Simulation summary

| compound | space group | system | functional | remark | result |
|---|---|---|---|---|---|
| rhombohedral Zn5Mg2STe6 | R3m, #160 | - | PET-OMat-S (machine-learned potential) | - | E_f -0.59 eV/atom |
| Co3Ni | Pm-3m | at 4.5 GPa | PET-OMat-S (machine-learned potential) | - | volume per atom 10.5 Å³/atom |
| trigonal Zr3S5Te | P3m1, #156 | - | r²SCAN+D3(BJ) | - | volume per atom 24.0 Å³/atom |
| cubic GaAgCa2 | Fm-3m, #225 | - | r2SCAN meta-GGA | - | volume per atom 24.7 Å³/atom |
| monoclinic Ag3Cs2H5 | C2/m, #12 | - | r²SCAN+D4 | doubtful | me* 1.00 m₀ |
| TaTiRu4Rh2 | P4/mmm | - | PET-OMat-S (machine-learned potential) | - | GH 107.0 GPa; VRH Young's modulus 280.2 GPa; second-order elastic constant C11 415.1 GPa; second-order elastic constant C12 128.4 GPa; second-order elastic constant C13 202.1 GPa; second-order elastic constant C33 318.2 GPa |
| rhombohedral ZnCuIrCa | R3m, #160 | - | DFT (PBEsol) | - | second-order elastic constant C13 16.43 GPa; second-order elastic constant C33 94.17 GPa; second-order elastic constant C44 14.39 GPa; ν_VRH 0.303; polycrystalline longitudinal sound velocity 3.790 km s⁻¹; vt (polycrystal) 2.014 km s⁻¹ |
| tetragonal magnesium germanium nitride (MgGeN2) | I-42d, #122 | - | r2SCAN meta-GGA | - | volume per atom 11.7 Å³/atom |
| monoclinic AlNaS2 | C2/c, #15 | - | DFT (PBEsol) | - | ε(0) 8.3 |
| InAl3Sb4 | Cm | - | r²SCAN+D4+SOC | doubtful: it includes the strain energy of another functional's geometry | E_f -0.23 eV/atom |
| hexagonal ordered Mg0.75Zn0.25O | P-6m2, #187 | under uniaxial strain of +1% in the [11-20] direction | rigid-ion Morse (force field) | - | volume per atom 11.2 Å³/atom |
| LaLuCu2O2Se2 | P4mm | -2% biaxial strain in the (100) plane | r2SCAN meta-GGA | - | theoretical band gap 1.47 eV |